Calculated properties

* orthorhombic Cu2SF in Imma, No. 74: r2SCAN ε′(633 nm) -3.1, imaginary part of the dielectric function at 633 nm 4.7
* LaAg6Sn6 in Immm: r2SCAN 5d-projected electron count per La site in the occupied bands 2.4, lanthanum 5d band centre (filled states only, Fermi level at zero) -2.62 eV, 4f-projected electron count per La site in the occupied bands 0.2, lanthanum 4f band centre (filled states only, Fermi level at zero) -1.34 eV, 4d-projected electron count per Ag site in the occupied bands 9.8, silver 4d band centre (filled states only, Fermi level at zero) -5.36 eV